Q: What does r2SCAN meta-GGA give for an O atom (bonded to 1 In and 2 Ga; 3.03 Å from the defect) at an O vacancy with one H 2.5 Å away (charge -1; as H on metal; the missing O was bonded to 2 In, 1 Ga and 1 Zn; the metals nearest to the vacant site are In at 1.8 Å, In at 1.9 Å, Ga at 2.3 Å, Zn at 2.5 Å and Zn at 3.7 Å) in amorphous In-Ga-Zn oxide (In:Ga:Zn = 1:3:2) (remark: not checked against measurements; a learned potential made the glass; metals trap two of the electrons, and in HSE06 such forms are almost never as stable as charge +1; without the cell's charged background, about 0.2 eV higher per unit of positive charge; with the core hole its sign may differ)?
A: The initial-state O 1s core-level shift (CLS) from the mean O binding energy in the defect-free film is 0.39 eV and the defect-induced initial-state shift in the O 1s binding energy of the same atom is -0.23 eV.

Task: estimate the r2SCAN meta-GGA result for an O atom (bonded to 3 Ga; 3.61 Å from the defect) at interstitial H (charge -1; as H on metal; nearest metals Ga at 1.7 Å, Ga at 1.8 Å, Ga at 2.7 Å, Ga at 3.2 Å and Ga at 3.2 Å) in amorphous In-Ga oxide (In:Ga = 1:5) (remark: not checked against measurements; a learned potential made the glass; usually not the lowest form at this charge; without the cell's charged background, about 0.2 eV higher per unit of positive charge; with the core hole its sign may differ).
Answer: initial-state O 1s core-level shift (CLS) from the mean O binding energy in the defect-free film 0.24 eV and defect-induced initial-state shift in the O 1s binding energy of the same atom -0.18 eV

Task: estimate the r2SCAN meta-GGA result for an O atom (bonded to 4 Zn; 3.32 Å from the defect) at an O vacancy (charge +2; the missing O was bonded to 5 Zn; nearest metals Zn at 2.3 Å, Zn at 2.3 Å, Zn at 2.4 Å, Zn at 2.6 Å and Zn at 2.7 Å) in amorphous oxide of Ga and Zn in the atomic ratio 1:5 (remark: not checked against measurements; a learned potential made the glass; includes a lasting rearrangement of the glass; without the cell's charged background, about 0.2 eV higher per unit of positive charge; with the core hole its sign may differ).
Answer: initial-state O 1s core-level shift (CLS) from the mean O binding energy in the defect-free film 0.09 eV and defect-induced initial-state shift in the O 1s binding energy of the same atom -0.01 eV

Q: What does r2SCAN meta-GGA give for an O atom (bonded to 4 In; 3.57 Å from the defect) at an O vacancy holding one H (charge +1; as H on metal; the missing O was bonded to 4 In; nearest metals In at 1.9 Å, In at 2.3 Å, In at 2.6 Å, In at 2.8 Å and In at 3.3 Å) in amorphous oxide of In and Ga in the atomic ratio 3:1 (remark: not checked against measurements; a learned potential made the glass; without the cell's charged background, about 0.2 eV higher per unit of positive charge; with the core hole its sign may differ)?
A: The initial-state O 1s core-level shift (CLS) from the mean O binding energy in the defect-free film is 0.22 eV and the defect-induced initial-state shift in the O 1s binding energy of the same atom is 0.17 eV.

Task: estimate the r2SCAN meta-GGA result for an O atom (bonded to 2 Ga and 1 Zn; 4.00 Å from the defect) at interstitial H (charge -1; as a hydroxyl; nearest metals Zn at 2.4 Å, Ga at 2.4 Å, Zn at 2.4 Å, Zn at 2.6 Å and Ga at 3.2 Å) in amorphous oxide of Ga and Zn in the atomic ratio 1:1 (remark: not checked against measurements; a learned potential made the glass; metals trap two of the electrons; includes a lasting rearrangement of the glass; without the cell's charged background, about 0.2 eV higher per unit of positive charge; with the core hole its sign may differ).
Answer: initial-state O 1s core-level shift (CLS) from the mean O binding energy in the defect-free film -0.54 eV and defect-induced initial-state shift in the O 1s binding energy of the same atom -0.65 eV

Task: estimate the r2SCAN meta-GGA result for an O atom (bonded to 2 Ga and 1 Zn; 3.08 Å from the defect) at interstitial H (charge -1; as H on metal; nearest metals Ga at 1.5 Å, Zn at 2.0 Å, Ga at 3.0 Å, Ga at 3.3 Å and Ga at 3.3 Å) in amorphous Ga-Zn oxide (Ga:Zn = 5:1) (remark: not checked against measurements; a learned potential made the glass; usually not the lowest form at this charge; includes a lasting rearrangement of the glass; without the cell's charged background, about 0.2 eV higher per unit of positive charge; with the core hole its sign may differ).
Answer: initial-state O 1s core-level shift (CLS) from the mean O binding energy in the defect-free film -0.31 eV and defect-induced initial-state shift in the O 1s binding energy of the same atom 0.20 eV

Q: What does r2SCAN meta-GGA give for an O atom (neighbours Ga at 1.87 Å (which has 4 O), Zn at 2.00 Å (4 O), Zn at 2.01 Å (4 O), In at 2.23 Å (3 O); 3.14 Å from the defect) at an O vacancy holding one H (charge -1; as H on metal; the missing O was bonded to 2 In and 2 Zn; nearest metals Zn at 1.8 Å, Zn at 1.9 Å, In at 2.4 Å, In at 3.1 Å and Zn at 3.5 Å) in a-In–Ga–Zn–O with cation ratio In:Ga:Zn = 2:1:3 (remark: not checked against measurements; a learned potential made the glass; the structure isn't a minimum in HSE06; it may ionize in a larger cell; metals trap two of the electrons, and in HSE06 such forms are almost never as stable as charge +1; without the cell's charged background, about 0.2 eV higher per unit of positive charge; with the core hole its sign may differ)?
A: The initial-state O 1s core-level shift (CLS) from the mean O binding energy in the defect-free film is 0.19 eV and the defect-induced initial-state shift in the O 1s binding energy of the same atom is -0.48 eV.

Q: What does r2SCAN meta-GGA give for an O atom (bonded to 2 In, 1 Ga and 1 Zn; 2.38 Å from the defect) at an O vacancy holding one H (charge -1; as H on metal; the missing O was bonded to 1 In, 2 Ga and 1 Zn; nearest metals Ga at 1.6 Å, Ga at 1.6 Å, Zn at 2.1 Å, In at 2.1 Å and In at 3.7 Å) in amorphous In-Ga-Zn oxide (In:Ga:Zn = 2:1:1) (remark: not checked against measurements; a learned potential made the glass; it may ionize in a larger cell; metals trap two of the electrons, and in HSE06 such forms are almost never as stable as charge +1; without the cell's charged background, about 0.2 eV higher per unit of positive charge; with the core hole its sign may differ)?
A: The initial-state O 1s core-level shift (CLS) from the mean O binding energy in the defect-free film is 0.38 eV and the defect-induced initial-state shift in the O 1s binding energy of the same atom is -0.12 eV.

Q: What does r2SCAN meta-GGA give for an O atom (bonded to 1 In and 2 Ga; 3.66 Å from the defect) at interstitial H (charge +1; as a hydroxyl; nearest metals Zn at 2.3 Å, Ga at 2.6 Å, In at 2.6 Å, In at 2.7 Å and Ga at 2.9 Å) in a-In–Ga–Zn–O with cation ratio In:Ga:Zn = 2:3:1 (remark: not checked against measurements; a learned potential made the glass; without the cell's charged background, about 0.2 eV higher per unit of positive charge; with the core hole its sign may differ)?
A: The initial-state O 1s core-level shift (CLS) from the mean O binding energy in the defect-free film is -0.26 eV and the defect-induced initial-state shift in the O 1s binding energy of the same atom is 0.28 eV.

Q: What does r2SCAN meta-GGA give for an O atom (bonded to 1 In and 2 Ga; 3.71 Å from the defect) at an O vacancy (charge +2; the missing O was bonded to 1 In and 2 Ga; nearest metals Ga at 2.0 Å, Ga at 2.1 Å, In at 2.2 Å, Ga at 3.3 Å and Ga at 3.5 Å) in amorphous oxide of In and Ga in the atomic ratio 1:2 (remark: not checked against measurements; a learned potential made the glass; without the cell's charged background, about 0.2 eV higher per unit of positive charge; with the core hole its sign may differ)?
A: The initial-state O 1s core-level shift (CLS) from the mean O binding energy in the defect-free film is 0.10 eV and the defect-induced initial-state shift in the O 1s binding energy of the same atom is 0.42 eV.

Task: estimate the r2SCAN meta-GGA result for an O atom (bonded to 2 In, 1 Ga and 1 Zn; 3.50 Å from the defect) at an O vacancy holding one H (charge -1; as H on metal; the missing O was bonded to 3 In and 1 Ga; nearest metals Ga at 1.8 Å, In at 2.2 Å, In at 2.4 Å, In at 2.5 Å and Ga at 3.4 Å) in a-In–Ga–Zn–O with cation ratio In:Ga:Zn = 2:1:2 (remark: not checked against measurements; a learned potential made the glass; it may ionize in a larger cell; metals trap two of the electrons, and in HSE06 such forms are almost never as stable as charge +1; without the cell's charged background, about 0.2 eV higher per unit of positive charge; with the core hole its sign may differ).
Answer: initial-state O 1s core-level shift (CLS) from the mean O binding energy in the defect-free film 0.44 eV and defect-induced initial-state shift in the O 1s binding energy of the same atom 0.07 eV

Task: estimate the r2SCAN meta-GGA result for an O atom (bonded to 2 In and 1 Ga; 3.63 Å from the defect) at an O vacancy (charge +2; the missing O was bonded to 4 In; nearest metals In at 2.2 Å, In at 2.4 Å, In at 2.5 Å, In at 2.5 Å and In at 3.0 Å) in a-In–Ga–Zn–O with cation ratio In:Ga:Zn = 3:2:1 (remark: not checked against measurements; a learned potential made the glass; without the cell's charged background, about 0.2 eV higher per unit of positive charge; with the core hole its sign may differ).
Answer: initial-state O 1s core-level shift (CLS) from the mean O binding energy in the defect-free film -0.57 eV and defect-induced initial-state shift in the O 1s binding energy of the same atom 0.23 eV